{"compound": "PrPd2Ga3", "space_group": "P6/mmm", "method": "r2SCAN", "shear modulus of elasticity [GPa]": 54, "Young's modulus (Y) [GPa]": 141}
{"compound": "YPdZn", "space_group": "Pnma", "method": "r2SCAN", "width of the hyperbolic energy window [eV]": 0.00, "chroma in the L*a*b* color space": 7, "L*": 79, "a* (CIE 1976 L*a*b*)": 1, "CIELAB b*": 7, "smallest eigenvalue of the plasma frequency tensor [eV]": 2.68}